crystal, space group, case, functional, remark, result
InGaZnO4, P2/m, "Zn on Ga's site next to Zn on Ga's site, Ga and Zn ordered in rows, charge 0, spin 1, about C2h symmetry, nucleus: In with 6 O at 2.15 to 2.21 Å, 4.62 Å from the atom with the most spin, mean of 4 alike", PBEsol on HSE06 geometries, a mean over unlike nuclei or directions; not a gapped ground state in this method, e²Qq/h of ¹¹⁵In 152 MHz; Voronoi spin population of the atom 0.000 electrons
c-In2O3, -, "Vac(In)-Vac(O) pair, charge 0, spin 1/2, on the In site with 6 O at a mean 2.19 Å, about C1 symmetry, nucleus: In with 6 O at 2.05 to 2.28 Å, 2.28 Å from the atom with the most spin", DD-PBE0 on HSE06 geometries, "this charge is never the stable one; the sign means little, as η is near 1", e²Qq/h of ¹¹⁵In 204 MHz